crystal  functional  free energy of solute segregation to grain boundaries [eV]  segregation energy at the most favourable site [eV]  solute misfit volume [Å3]
F in the Cu matrix (T = 900 K)  r2SCAN  -0.860  -1.23  0.606
B in Ag at 500 K  r2SCAN  -0.392  -0.742  11.0